First-principles data

| Formula | System | Theory | Remark | Electron barrier height for polarization directed away from the interface [eV] | Schottky barrier for electrons ΦBn (P toward the contact) [eV] | Hole Schottky barrier height with polarization pointing away from the interface [eV] | Hole barrier height for polarization directed toward the interface [eV] |
|---|---|---|---|---|---|---|---|
| tetragonal P4mm PbTiO3 (001) grown on a SrO-terminated SrRuO3(001) bottom electrode and capped with an Ir(001) top electrode, in short circuit | thickness 17 cation planes, TiO2 ending, SrRuO3 (cubic perovskite) and Ir (fcc) strained to fit the film, abrupt monodomain, downward polarization | HSE06 band edges on the r2SCAN+rVV10 line-up | this method missed its lab check; carriers spilled into the film in r2SCAN+rVV10, so barriers and fields reflect a pinned band edge, not the interface | 1.03 | 0.10 | 1.88 | 2.80 |
| tetragonal BaTiO3(001) thin film (space group P4mm) with platinum (001) top and bottom electrodes shorted together | TiO2-terminated film, 17 cation planes, fcc Pt electrodes clamped to the film lattice, abrupt monodomain model, top interface with a full layer of Al on the outermost cation sites, polarization pointing into the top interface | TASK on r2SCAN+rVV10 geometries | the same calculation in HSE06 missed its lab check; carriers spilled into the film in r2SCAN+rVV10, so barriers and fields reflect a pinned band edge, not the interface | 0.47 | -0.23 | 2.14 | 2.84 |